{"formula": "Ca3In4Ni4(110) surface", "sg": "I-43m, No. 217", "case": "In termination above 2 Ca and, on the other side, Ni termination above CaNi2In2", "xc": "DFT (r2SCAN)", "average surface energy [J m-2]": 1.06, "average isotropic surface stress (positive = tensile) [N/m]": 0.9}
{"formula": "CdHgSSe(01-18) surface", "sg": "R3m, No. 160", "case": "CdS (out of CdHgSSe) termination above CdHgSSe and, on the other side, HgSe (out of CdHgSSe) termination above CdHgSSe", "xc": "r2SCAN+rVV10", "average surface energy [J m-2]": 0.47, "average isotropic surface stress (positive = tensile) [N/m]": 0.2}
{"formula": "La2NiSb", "sg": "Pnma", "case": "(100) surface, ending in Sb over La and, on the other side, ending in Ni over La", "xc": "r2SCAN+rVV10", "average surface energy [J m-2]": 1.04, "average isotropic surface stress (positive = tensile) [N/m]": 0.9}
{"formula": "TaW2Mo", "sg": "Immm", "case": "(011) surface, ending in Ta over W and, on the other side, ending in W over Mo", "xc": "DFT (r2SCAN)", "average surface energy [J m-2]": 3.78, "average isotropic surface stress (positive = tensile) [N/m]": 3.4}
{"formula": "Cu2InS2Se(001) surface", "sg": "Cc, No. 9", "case": "2 S termination above Se and, on the other side, 2 Cu termination above In", "xc": "DFT (r2SCAN)", "average surface energy [J m-2]": 0.58, "average isotropic surface stress (positive = tensile) [N/m]": -0.8}
{"formula": "AlCHfSc2(101) surface", "sg": "P4/mmm, No. 123", "case": "half a plane of ScHf termination above ScAlC", "xc": "DFT (r2SCAN)", "average surface energy [J m-2]": 2.23, "average isotropic surface stress (positive = tensile) [N/m]": 1.4}
{"formula": "chalcopyrite silver selenogallate(101) surface", "case": "Se termination above Ga and, on the other side, Ag termination above Se", "xc": "r2SCAN+rVV10", "average surface energy [J m-2]": 0.49, "average isotropic surface stress (positive = tensile) [N/m]": 0.1}
{"formula": "Ca5InPd2(110) surface", "sg": "I4/mcm, No. 140", "case": "2 Ca termination above Ca2In2 and, on the other side, Pd termination above Ca4Pd2", "xc": "DFT (r2SCAN)", "average surface energy [J m-2]": 0.82, "average isotropic surface stress (positive = tensile) [N/m]": 0.2}
{"formula": "La3Nb8O24(001) surface", "sg": "C2/m, No. 12", "case": "La3O4 termination above 8 O and, on the other side, 8 O termination above 4 Nb", "xc": "DFT (r2SCAN)", "average surface energy [J m-2]": 1.18, "average isotropic surface stress (positive = tensile) [N/m]": 2.6}
{"formula": "Ti3AlC4", "sg": "Pm-3m", "case": "(100) surface, ending in Ti2C2 over TiAlC2 and, on the other side, ending in TiAlC2 over Ti2C2", "xc": "DFT (r2SCAN)", "average surface energy [J m-2]": 1.61, "average isotropic surface stress (positive = tensile) [N/m]": 3.9}
{"formula": "Au4GeLa2Si3(001) surface", "sg": "P-4m2, No. 115", "case": "La termination above Si and, on the other side, Au termination above GeSi", "xc": "DFT (r2SCAN)", "average surface energy [J m-2]": 1.38, "average isotropic surface stress (positive = tensile) [N/m]": 0.7}
{"formula": "HfRuP", "sg": "P-62m", "case": "(0001) surface, ending in Hf3P over Ru3P2 and, on the other side, ending in Ru3P2 over Hf3P", "xc": "DFT (r2SCAN)", "average surface energy [J m-2]": 2.49, "average isotropic surface stress (positive = tensile) [N/m]": 0.9}